* GaN [P63mc], Zr on Ga's site at the prismatic stacking fault on (11-20), with a shift of 1/2[1-101], charge +1: r2SCAN Bader charge of Zr (on the site nearest the fault plane) 2.31 e, distance from Zr to its nearest atom (on the site nearest the fault plane) 2.045 Å, Bader charge of Zr (far from the fault) 2.32 e, distance from Zr to its nearest atom (far from the fault) 2.052 Å